Task: estimate the PBEsol result for a Sn dopant on a Ta site (Sn_{Ta}) in LiTaO3 (Cmcm, no. 63) (1/6 substitution).
Answer: net spin magnetic moment per cell 1 μ_B and largest on-site spin moment 0.499 μ_B